When YMg3Al8 [P3m1] is calculated with r2SCAN, the average QTAIM atomic volume of Y is 16.9 Å^3, the average QTAIM atomic volume of Mg is 7.2 Å^3 and the average QTAIM atomic volume of Al is 23.4 Å^3.
We ran r2SCAN on CuIn₅S₈ [No. 111] and found that its average QTAIM atomic volume of Cu is 14.2 Å^3, its average QTAIM atomic volume of In is 19.1 Å^3 and its average QTAIM atomic volume of S is 29.9 Å^3.
We ran r2SCAN on LaSnF7 [P21/c] and found that its average QTAIM atomic volume of La is 17.8 Å^3, its average QTAIM atomic volume of Sn is 9.2 Å^3 and its average QTAIM atomic volume of F is 16.1 Å^3.
When RbTmSnBr₆ [No. 149] is calculated with r2SCAN+rVV10, the average QTAIM atomic volume of Rb is 29.6 Å^3, the average QTAIM atomic volume of Tm is 14.7 Å^3, the average QTAIM atomic volume of Sn is 23.5 Å^3 and the average QTAIM atomic volume of Br is 42.8 Å^3.
We ran r2SCAN+U on Ni2PdO4 [Cmmm] and found that its average QTAIM atomic volume of Ni is 8.9 Å^3, its average QTAIM atomic volume of Pd is 10.3 Å^3 and its average QTAIM atomic volume of O is 11.6 Å^3.
When RbAgCeBr₅ [No. 15] is calculated with r2SCAN+U, the average QTAIM atomic volume of Rb is 31.2 Å^3, the average QTAIM atomic volume of Ag is 25.2 Å^3, the average QTAIM atomic volume of Ce is 21.2 Å^3 and the average QTAIM atomic volume of Br is 43.3 Å^3.
When ScZrCo [No. 8] is calculated with r2SCAN, the average QTAIM atomic volume of Sc is 13.1 Å^3, the average QTAIM atomic volume of Zr is 19.7 Å^3 and the average QTAIM atomic volume of Co is 24.7 Å^3.
We ran r2SCAN on Ca₂AgUS₅ [No. 36] and found that its average QTAIM atomic volume of Ag is 20.9 Å^3, its average QTAIM atomic volume of Ca is 14.4 Å^3, its average QTAIM atomic volume of U is 18.2 Å^3 and its average QTAIM atomic volume of S is 29.4 Å^3.
When Mg₂MnNbO₆ [No. 1] is calculated with r2SCAN+U, the average QTAIM atomic volume of Mg is 4.7 Å^3, the average QTAIM atomic volume of Mn is 8.1 Å^3, the average QTAIM atomic volume of Nb is 9.0 Å^3 and the average QTAIM atomic volume of O is 13.3 Å^3.
When LaIrBN [No. 129] is calculated with r2SCAN, the average QTAIM atomic volume of La is 19.1 Å^3, the average QTAIM atomic volume of Ir is 17.6 Å^3, the average QTAIM atomic volume of B is 5.0 Å^3 and the average QTAIM atomic volume of N is 15.2 Å^3.
When Ir₂TiSi [No. 63] is calculated with r2SCAN, the average QTAIM atomic volume of Ir is 19.1 Å^3, the average QTAIM atomic volume of Ti is 8.9 Å^3 and the average QTAIM atomic volume of Si is 9.6 Å^3.
We ran r2SCAN+U on InGeMoO₆ [No. 102] and found that its average QTAIM atomic volume of In is 11.1 Å^3, its average QTAIM atomic volume of Ge is 6.2 Å^3, its average QTAIM atomic volume of Mo is 9.5 Å^3 and its average QTAIM atomic volume of O is 12.1 Å^3.
When TiCu₅ [No. 65] is calculated with r2SCAN, the average QTAIM atomic volume of Ti is 9.7 Å^3 and the average QTAIM atomic volume of Cu is 12.9 Å^3.
When CuTh₂(PO₄)₃ [No. 15] is calculated with r2SCAN, the average QTAIM atomic volume of Cu is 21.6 Å^3, the average QTAIM atomic volume of Th is 17.2 Å^3, the average QTAIM atomic volume of P is 2.8 Å^3 and the average QTAIM atomic volume of O is 15.4 Å^3.
When BaAl₂Ge₂ [No. 62] is calculated with r2SCAN, the average QTAIM atomic volume of Ba is 27.1 Å^3, the average QTAIM atomic volume of Al is 10.5 Å^3 and the average QTAIM atomic volume of Ge is 36.2 Å^3.
We ran r2SCAN on Mg₄Rh₅Ge [No. 123] and found that its average QTAIM atomic volume of Mg is 5.1 Å^3, its average QTAIM atomic volume of Rh is 22.4 Å^3 and its average QTAIM atomic volume of Ge is 12.4 Å^3.
When Zn₆Ga₁₂Al [No. 148] is calculated with r2SCAN, the average QTAIM atomic volume of Zn is 15.9 Å^3, the average QTAIM atomic volume of Ga is 18.9 Å^3 and the average QTAIM atomic volume of Al is 12.9 Å^3.
We ran r2SCAN+rVV10 on C₂H₄AgN₃S₂ [No. 14] and found that its average QTAIM atomic volume of Ag is 20.7 Å^3, its average QTAIM atomic volume of C is 8.5 Å^3, its average QTAIM atomic volume of N is 17.0 Å^3, its average QTAIM atomic volume of H is 2.9 Å^3 and its average QTAIM atomic volume of S is 25.1 Å^3.
We ran r2SCAN on cobalt sulfarsenide [No. 198] and found that its average QTAIM atomic volume of Co is 10.3 Å^3, its average QTAIM atomic volume of As is 16.1 Å^3 and its average QTAIM atomic volume of S is 16.6 Å^3.
When AsTe₂ [No. 62] is calculated with r2SCAN+rVV10, the average QTAIM atomic volume of As is 22.6 Å^3 and the average QTAIM atomic volume of Te is 32.4 Å^3.
We ran r2SCAN+rVV10 on C₁₁H₁₃ClN₂O [No. 2] and found that its average QTAIM atomic volume of C is 10.1 Å^3, its average QTAIM atomic volume of H is 5.7 Å^3, its average QTAIM atomic volume of O is 16.6 Å^3, its average QTAIM atomic volume of N is 10.8 Å^3 and its average QTAIM atomic volume of Cl is 35.0 Å^3.
When Sr₂(C₂HO₄)₂(C₂O₄)·2H₂O [No. 14] is calculated with r2SCAN+rVV10, the average QTAIM atomic volume of Sr is 16.6 Å^3, the average QTAIM atomic volume of H is 1.5 Å^3, the average QTAIM atomic volume of C is 5.1 Å^3 and the average QTAIM atomic volume of O is 16.1 Å^3.
We ran r2SCAN on Hf₃NbB₄ [No. 38] and found that its average QTAIM atomic volume of Hf is 13.2 Å^3, its average QTAIM atomic volume of Nb is 15.2 Å^3 and its average QTAIM atomic volume of B is 11.3 Å^3.
We ran r2SCAN on SnTaSe2 [C2] and found that its average QTAIM atomic volume of Sn is 30.4 Å^3, its average QTAIM atomic volume of Ta is 13.9 Å^3 and its average QTAIM atomic volume of Se is 25.8 Å^3.